DFT results

Q: What does rev-vdW-DF2 give for solid W(C5H12N2S)(CO)5 (C5H12N2S has SMILES CN(C)C(=S)N(C)C) (molecular crystal, space group P21/c, 4 formula units per primitive cell)?
A: The average length of the W–C bonds is 2.029 angstrom, the average length of the W–S bonds is 2.588 angstrom, the min. intermol. O-H dist. is 2.43 angstrom, the min. intermol. C-H dist. is 2.80 angstrom, the min. intermol. O-C dist. is 3.12 angstrom and the min. intermol. W-O dist. is 4.14 angstrom.